| Formula | Symmetry | System | experiment | Method | Remark | Result |
|---|---|---|---|---|---|---|
| tetragonal Ba2NbO6Ru | P4/mmm | P4/mmm order with 67% unlike pairs | - | PBEsol+DMFT | - | theoretical band gap 0.00 eV |
| cubic GaS | Fm-3m | on the lattice of GaSe | - | PET-MAD-S 1.6 (machine-learned potential) | - | shear modulus (Hill average) 9.34 GPa; Young's modulus (Hill average) 25.43 GPa; elastic constant C11 31.23 GPa; elastic constant C12 30.52 GPa; elastic constant C44 29.44 GPa; Poisson's ratio (Hill average) 0.362 |
| cubic HfK2O6Po | Fm-3m | - | - | DFT-PBEsol | doubtful | static dielectric constant 21.2 |
| baddeleyite (O2Zr) | - | +1.5% shear strain between [010] and [100] | - | DFT-r2SCAN | - | energy relative to the unstrained cell 1.112 meV/atom; shear stress 1.959 GPa |
| tetragonal Ag2MgSiTe4 | I-4 | - | - | PET-OMat-S (machine-learned potential) | without LO-TO splitting | highest zone-center phonon frequency 327 cm⁻¹ |
| tetragonal Ag8Au | I4/mmm | +1% biaxial strain in the (001) plane | - | GFN1-xTB (tight binding) | - | volume 19.1 Å³ per atom |
| delta-Al3Ni2 | - | - | formation enthalpy = -282.4 kJ/mol (hexagonal, 298 K) | PET-OMat-S (machine-learned potential) | - | formation energy -0.61 eV per atom |
| cubic CuHfInPd | F-43m | - | - | DFT-PBEsol | without LO-TO splitting | highest zone-center phonon frequency 163 cm⁻¹ |